formula; space group; theory; refraction index; optical anisotropy Δn; observed
cubic samarium hafnium oxide (Sm2Hf2O7); Fd-3m; r²SCAN, of the electrons alone, at long wavelengths; 2.065; 0.000; -
rhombohedral WO3 (tungsten trioxide); R3; r²SCAN, of the electrons alone, at long wavelengths; 2.100; 0.005; WO3 (P21/c): refractive index 2.5 (single crystal, 298 K, mean of principal indices, modified Chaulnes method), size of the birefringence 0.42 (single crystal, 298 K, maximum birefringence, modified Chaulnes method)
monoclinic Na5(HPO4)(PO4); Cm; r²SCAN, of the electrons alone, at long wavelengths; 1.479; 0.025; -
trigonal ordered K0.5NaLi0.5SO4; P3; r²SCAN, of the electrons alone, at long wavelengths; 1.508; 0.005; -
Cs2W2O7; C2/c; r²SCAN, of the electrons alone, at long wavelengths; 1.613; 0.020; -
tetragonal BaCl2 (barium chloride); P4/nmm; r²SCAN, of the electrons alone, at long wavelengths; 1.735; 0.024; BaCl2 (monoclinic): refractive index 1.7361 (single value)
triclinic Bi8GaB23S48; P1; r²SCAN, of the electrons alone, at long wavelengths; 2.325; 0.468; -
12R-Cs2NaAlF6; -; r²SCAN, of the electrons alone, at long wavelengths; 1.471; 0.008; -